DFT results

| crystal | symmetry | case | functional | remark | largest displacement magnitude among host-lattice atoms [Å] |
|---|---|---|---|---|---|
| Ga3Al3NAs5 | Pm | neutral Al vacancy (next to 2 N), 24-atom cell | DFT-r2SCAN | - | 0.460 |
| K3GeSe3 | C2/m | neutral F interstitial, 28-atom cell | DFT-r2SCAN | - | 1.009 |
| Zr4Au3In | P4/mmm | neutral Au interstitial, 32-atom cell | DFT-r2SCAN | - | 1.551 |
| SrZrCu10 | Pmmm, #47 | neutral H interstitial, simulation box of 24 atoms | DFT-r2SCAN | - | 0.087 |
| Hf3B2Bi | P6_3/mmc, #194 | neutral N interstitial, simulation box of 36 atoms | DFT-r2SCAN | - | 0.204 |
| GaBAs2 | I-42d, #122 | neutral interstitial Ga, simulation box of 64 atoms | DFT-r2SCAN | - | 2.201 |
| Ge5Si2C | Cmm2, #35 | neutral interstitial Ge, simulation box of 32 atoms | DFT-r2SCAN | - | 0.260 |
| MoSTe | P3m1, #156 | neutral H interstitial, simulation box of 36 atoms | r2SCAN+rVV10 | - | 0.053 |
| dicalcium plumbide | Pnma, #62 | neutral Cu interstitial, simulation box of 24 atoms | DFT-PBEsol | - | 0.540 |
| InAlP2 | Cm | neutral F interstitial, 36-atom cell | DFT-r2SCAN | - | 0.371 |
| BaTiF5 | C2/c | neutral F vacancy (site 2 of 3), 42-atom cell | DFT-r2SCAN | - | 2.417 |
| Ba2Zn3Ga4Sn | P-4m2 | neutral Ba interstitial, 30-atom cell | DFT-r2SCAN | - | 2.782 |
| ScHf4In5 | P4/mmm, #123 | neutral N interstitial, simulation box of 40 atoms | DFT-r2SCAN | - | 0.232 |
| La2Pd5Si2 | P4/mmm, #123 | neutral Pd monovacancy (12-fold site), simulation box of 36 atoms | DFT-r2SCAN | - | 0.205 |
| Sc6Te2Se | C2/m, #12 | neutral Sc monovacancy (next to 2 Se), simulation box of 27 atoms | DFT-r2SCAN | - | 0.135 |
| Hf3TiS4Se4 | P-3m1, #164 | neutral O interstitial, simulation box of 36 atoms | r2SCAN+D3(BJ) | - | 2.398 |
| double perovskite Ba2MoNiO6 | - | neutral Li interstitial, simulation box of 40 atoms | DFT-r2SCAN | not the ground state | 0.321 |
| YCo4Ga8 | I4/mmm, #139 | neutral H interstitial, simulation box of 26 atoms | DFT-r2SCAN | - | 0.100 |
| Sb6SSe3Te5 | P1, #1 | neutral interstitial Te, simulation box of 30 atoms | r2SCAN+D3(BJ) | - | 1.639 |
| In2SeS | P3m1 | neutral S interstitial, 36-atom cell | r2SCAN+D3(BJ) | - | 0.840 |
| Y2PdAg | P4/mmm | neutral C interstitial, 32-atom cell | DFT-r2SCAN | - | 0.347 |
| CaNbSi2O7 | C2, #5 | neutral F interstitial, simulation box of 33 atoms | DFT-r2SCAN | - | 0.770 |
| Sr4RuFeO8 | Cmmm, #65 | neutral H interstitial, simulation box of 28 atoms | DFT-r2SCAN | - | 0.279 |
| YbSi3 | I4/mmm, #139 | neutral B interstitial, simulation box of 64 atoms | DFT-r2SCAN | - | 0.377 |